Formula  Case  Functional  Remark  Log10 of the uptake rate on Ru(0001) over that on SiO2 (150 °C)  Log10 of the uptake rate on Ru(0001) over that on SiO2 (250 °C)
bare ruthenium(0001) versus amorphous SiO2, OH coverage 4.1 nm⁻²  initial uptake of RuO4 after the inhibitor butyl(dimethylamino)dimethylsilane (100 Pa; a layer with a one-molecule gap in each cell wherever it stays), P_prec = 10 Pa  transition-state theory on rev-vdW-DF2//r2SCAN+rVV10 (no better than guessing on published processes)  this method missed its lab check on sticking probabilities; first steps on ideal surfaces, not a film's selectivity; one patch of a glass that a learned potential made; the slab has a lower form; this approach missed its lab check on selectivity; uptake on Ru(0001) may be too high; uptake on SiO2 may be too high  10.9  9.8